Formula & Space group & System & Method & Remark & WF [eV] \\
\hline
cobalt platinum silicide (Co₂PtSi₂) & P4/mbm, no. 127 & (100) face, film 9.9 angstroms in thickness & DFT-PBEsol & - & 4.90 \\
intermetallic Cu₂Al & - & thin film exposing the (101̄0) face, ~11 Å thick ({211} of the parent cubic lattice) & DFT-PBEsol & - & 4.53 \\
RhTeS2 & R-3m & (10-10) surface, 10.2 Å film & DFT-HSE06 & doubtful & 5.10 \\
SrCa2Ga2 & I4/mmm & (100) surface, 14.5 Å film & DFT (LDA) & - & 2.90 \\
Y3Ag2In & P4/mmm & (101) surface, 6.8 Å film & DFT-PBEsol & - & 3.50 \\
intermetallic Ag₅Al₃ & C2/m, no. 12 & (100) face, film 4.6 angstroms in thickness & DFT-r2SCAN & - & 4.21 \\
intermetallic Mg₄ZnGa & - & thin film exposing the (110) face, film thickness ~12 Å & DFT-HSE06 & - & 3.85 \\
Fe4GaAl5 & P4/mmm & (110) surface, 4.1 Å film & DFT-r2SCAN & - & 4.43 \\
strontium lanthanum silicide (SrLaSi₃) & Cmcm, no. 63 & (100) face, film 9.0 angstroms in thickness & MVS & - & 3.63 \\
Ca3PdNi & P21/m & (010) surface, 8.3 Å film & optPBE-vdW & - & 3.05 \\
calcium iridium phosphide (CaIrP) & - & thin film exposing the (100) face, thickness t ≈ 8 Å (ordered-cell indices), Ba substitution at the outermost Ca sites & HISS & doubtful & 2.94 \\
tantalum iron telluride (TaFeTe₂) & P3m1, no. 156 & 2D form, 2-layer slab & rVV10 & - & 4.46 \\
Pt₃SeS₅ & - & copper dopant on a platinum site (next to 6 S) in a sheet, 1 in every 9 substituted & vdW-DF2 & doubtful & 5.83 \\
calcium rhodium nitride (Ca₂RhN₂) & I4/mmm, no. 139 & (001) face, film 18.4 angstroms in thickness & DFT-r2SCAN & - & 2.51 \\
strontium zinc aluminum silicide (SrZn₂AlSi) & I4mm, no. 107 & (100) face, film 8.5 angstroms in thickness & r²SCAN+D3(BJ) & - & 3.56 \\
Zr4NbN4 & I4/m & (100) surface, 7.1 Å film & DFT-HSE06 & - & 2.34 \\
intermetallic CaRuSn & - & thin film exposing the (100) face, ~9 Å thick, indexed on the ordered crystal's axes & DFT-r2SCAN & - & 3.62 \\
intermetallic Ti₂Ta₅ & I4/mmm, no. 139 & (100) face, film 6.5 angstroms in thickness & DFT-HSE06 & doubtful: the cells may differ in a second way, such as a distortion that only some of them made, so their differences needn't come from the stated change & 3.81 \\
intermetallic TiIr₈ & I4/mmm, no. 139 & (110) face, film 23.0 angstroms in thickness & DFT-r2SCAN & - & 5.25 \\
tungsten molybdenum germanide (WMo₂Ge₆) & Immm, no. 71 & (010) face, film 16.4 angstroms in thickness & r²SCAN+SOC & - & 4.52 \\
strontium lanthanum selenide (SrLa₄Se₅) & I4/mmm, no. 139 & (110) face, film 12.1 angstroms in thickness & DFT-PBEsol & - & 2.45 \\
zirconium platinum germanide (ZrPtGe) & Pnma, no. 62 & (001) face, film 7.7 angstroms in thickness & HSEsol & - & 4.12 \\
TaPt₂S₃Se₃ & Cm, no. 8 & 2D form, 2-layer slab & rVV10 & doubtful & 4.84 \\
Tb2Ni2Sn & P4/mbm & (100) surface, 3.6 Å film & DFT-PBEsol & - & 2.78 \\